First-principles data

- vacancy-compensated Nd-doped Pca2₁ ZrO2, Nd on 6.25% of cation sites and vacancies on 1.56% of O sites, (001) film, +2% biaxial strain, one Zr30Nd2O63 SQS: r2SCAN+rVV10 Z*(Nd), mean 4.15 e, Z*(Zr), mean 5.34 e, Z*(O), mean -2.68 e
- vacancy-compensated Nd-doped Pca2₁ Hf0.5Zr0.5O2, Nd on 12.5% of cation sites and vacancies on 3.12% of O sites, relaxed lattice parameters and positions (zero stress), one Hf14Zr14Nd4O62 SQS, no configurational averaging: r2SCAN+rVV10 Z*(Nd), mean 4.14 e, Z*(Hf), mean 5.18 e, Z*(Zr), mean 5.28 e, Z*(O), mean -2.63 e
- neodymium-doped tetragonal HfO2 (space group P42/nmc) with Nd on 6.25% of its cation sites and compensating vacancies on 1.56% of its O sites, coherent with the (111) plane of the polar phase at +2% biaxial strain, in its own most stable orientation, one SQS supercell (Hf30Nd2O63): r2SCAN+rVV10 (remark: the tetragonal cell is distorted, and is tetragonal only on average) Z*(Nd), mean 4.12 e, Z*(Hf), mean 5.18 e, Z*(O), mean -2.60 e